Computed values

[SCAN] (11-20) MoIr surface (space group P-6m2), 8.3 Å film (remark: doubtful: it includes the strain energy of another functional's geometry): surface energy = 3.2 J/m²
[PW91] WMo (space group Cmmm), (010) surface, 13.5 Å film (remark: doubtful: it includes the strain energy of another functional's geometry): surface energy = 2.9 J/m²
[PBEsol] (100) MgSiO3 surface (space group C2/m), 20.7 Å film: surface energy = 1.1 J/m²
[PET-MAD-S 1.6 (machine-learned potential)] CuPt-ordered In2PAs (space group R3m), (11-20) surface, 8.4 Å film: surface energy = 0.6 J/m²